Simulation summary

DFT (LDA) predicts that lanthanum monoselenide (LaSe) in Fm-3m, No. 225 (in the LaS lattice) has a mean nearest-neighbor separation of 2.885 angstrom and an avg. NN distance at the Se site (6 neighbors) of 2.885 angstrom.

DFT-PBEsol gives Y2ScGaN4 in R3m, No. 160 (in the Y2ScInN4 lattice) a mean nearest-neighbor separation of 2.332 angstrom and an avg. NN distance at the Ga site (6 neighbors) of 2.277 angstrom.

DFT-PBEsol gives WTiO4 in Cmmm, No. 65 (under +3% shear between [010] and [100]) a mean nearest-neighbor separation of 1.969 angstrom, a shortest W–neighbor distance in the first coordination shell of 1.953 angstrom and a longest W–neighbour distance in the first coordination sphere of 2.014 angstrom.

PBE+D3(BJ) predicts that Y5AsSe3Te3 in P3m1, No. 156 (in the Bi5AsSe3Te3 lattice) has a mean nearest-neighbor separation of 2.904 angstrom and a d_avg (Y site to first-shell neighbours) of 3.062 angstrom.

DFT-PBE gives HfTi2VS8 in Pmmm, No. 47 (biaxially strained by +2% in the (100) plane, cell otherwise fixed) a mean nearest-neighbor separation of 2.408 angstrom, a shortest Ti–neighbor distance in the first coordination shell of 2.380 angstrom and a longest Ti–neighbour distance in the first coordination sphere of 2.676 angstrom.

DFT-PBEsol predicts that V4Co4N in Imm2 (-3% uniaxial strain along [010], other dimensions held) has a mean nearest-neighbor separation of 1.991 angstrom, a shortest N–neighbor distance in the first coordination shell of 1.815 angstrom and a longest N–neighbour distance in the first coordination sphere of 1.921 angstrom.

DFT-PBEsol predicts that Hf4C3N in Cmmm, No. 65 (+3% strain along the [100] axis, no transverse cell relaxation) has a mean nearest-neighbor separation of 2.288 angstrom, a shortest Hf–neighbor distance in the first coordination shell of 2.286 angstrom and a longest Hf–neighbour distance in the first coordination sphere of 2.340 angstrom.

rev-vdW-DF2 predicts that PbSi3C3Sn in P3m1, No. 156 (uniaxial [11-20] strain of +3%) has a mean nearest-neighbor separation of 2.067 angstrom, a shortest C–neighbor distance in the first coordination shell of 1.907 angstrom and a longest C–neighbour distance in the first coordination sphere of 2.196 angstrom.

DFT-PBEsol predicts that a sheet of HfS2 (+4% uniaxial strain along a shortest lattice vector) has a mean nearest-neighbor separation of 2.517 angstrom, a thickness between the outermost atoms of 2.835 angstrom, a shortest Hf–neighbor distance in the first coordination shell of 2.517 angstrom, a longest Hf–neighbour distance in the first coordination sphere of 2.551 angstrom and an in-plane transverse strain of -0.765 %.

DFT-PBEsol gives B32 LiGa (in the LiAl lattice) a mean nearest-neighbor separation of 2.733 angstrom and an avg. NN distance at the Ga site (8 neighbors) of 2.733 angstrom.

DFT-PBEsol predicts that Zr3Mo4CrN8 in P3m1, No. 156 (+1.6% strain along the [0001] axis, no transverse cell relaxation) (remark: doubtful) has a mean nearest-neighbor separation of 2.180 angstrom, a shortest Mo–neighbor distance in the first coordination shell of 2.162 angstrom and a longest Mo–neighbour distance in the first coordination sphere of 2.212 angstrom.

DFT-PBEsol gives AuAsO2 in R-3m, No. 166 (in the AuSbO2 lattice) a mean nearest-neighbor separation of 2.122 angstrom and an avg. NN distance at the As site (6 neighbors) of 2.304 angstrom.

DFT-PBEsol predicts that Ba2ZrTiO6 in P4/mmm, No. 123 (biaxially strained by -2.4% in the (100) plane, cell otherwise fixed) has a mean nearest-neighbor separation of 2.136 angstrom, a shortest Zr–neighbor distance in the first coordination shell of 2.004 angstrom and a longest Zr–neighbour distance in the first coordination sphere of 2.075 angstrom.

DFT-PBE predicts that MnPbO4 in Cmmm, No. 65 (in the MnSnO4 lattice) has a mean nearest-neighbor separation of 1.909 angstrom and an avg. NN distance at the Pb site (6 neighbors) of 2.115 angstrom.

DFT-PBEsol predicts that TiBiFe2O6 in R3, No. 146 (biaxially strained by +2% in the (0001) plane, cell otherwise fixed) has a mean nearest-neighbor separation of 2.005 angstrom, a shortest Bi–neighbor distance in the first coordination shell of 2.308 angstrom and a longest Bi–neighbour distance in the first coordination sphere of 2.462 angstrom.

PBE+D3(BJ) predicts that Sb4S2TeSeI4 in Pm, No. 6 (under +1.2% shear between [010] and [100]) has a mean nearest-neighbor separation of 2.789 angstrom, a shortest S–neighbor distance in the first coordination shell of 2.498 angstrom and a longest S–neighbour distance in the first coordination sphere of 2.718 angstrom.

DFT-PBEsol gives a two-dimensional crystal of molybdenum diselenide (MoSe2) (in-plane uniaxial ε = -2.4%, ⊥ shortest lattice translation) a mean nearest-neighbor separation of 2.498 angstrom, a thickness between the outermost atoms of 3.350 angstrom, a shortest Mo–neighbor distance in the first coordination shell of 2.498 angstrom, a longest Mo–neighbour distance in the first coordination sphere of 2.516 angstrom and an in-plane transverse strain of 0.567 %.

DFT-PBEsol gives Ba2FeSnO6 in P4/mmm, No. 123 (-2.25% strain along the [001] axis, no transverse cell relaxation) a mean nearest-neighbor separation of 2.110 angstrom, a shortest Sn–neighbor distance in the first coordination shell of 2.026 angstrom and a longest Sn–neighbour distance in the first coordination sphere of 2.068 angstrom.

DFT-PBEsol gives Hf2GeSiO8 in I-4m2, No. 119 (in the Hf2SnSiO8 lattice) a mean nearest-neighbor separation of 1.792 angstrom and an avg. NN distance at the Ge site (4 neighbors) of 1.775 angstrom.

DFT-PBEsol gives chalcopyrite zinc germanium arsenide (biaxially strained by -1.5% in the (110) plane, cell otherwise fixed) a mean nearest-neighbor separation of 2.411 angstrom, a shortest As–neighbor distance in the first coordination shell of 2.409 angstrom and a longest As–neighbour distance in the first coordination sphere of 2.428 angstrom.

DFT-PBE gives W5Co3Pt2 in P4/mmm (+4.5% shear strain between [001] and [100]) a mean nearest-neighbor separation of 2.618 angstrom, a shortest Co–neighbor distance in the first coordination shell of 2.570 angstrom and a longest Co–neighbour distance in the first coordination sphere of 2.732 angstrom.

DFT-PBE predicts that LiGaSe2 in R3m (+2.4% shear strain between [1-100] and [0001]) has a mean nearest-neighbor separation of 2.410 angstrom, a shortest Ga–neighbor distance in the first coordination shell of 2.317 angstrom and a longest Ga–neighbour distance in the first coordination sphere of 2.586 angstrom.

DFT-r2SCAN predicts that TaAg in P4/nmm, No. 129 (under +1.5% shear between [110] and [001]) has a mean nearest-neighbor separation of 2.779 angstrom, a shortest Ta–neighbor distance in the first coordination shell of 2.774 angstrom and a longest Ta–neighbour distance in the first coordination sphere of 3.402 angstrom.

DFT-PBEsol predicts that ilmenite CdSnO3 in R-3 (+4.5% biaxial strain in the (11-20) plane, other dimensions held) has a mean nearest-neighbor separation of 2.137 angstrom, a shortest Cd–neighbor distance in the first coordination shell of 2.269 angstrom and a longest Cd–neighbour distance in the first coordination sphere of 2.644 angstrom.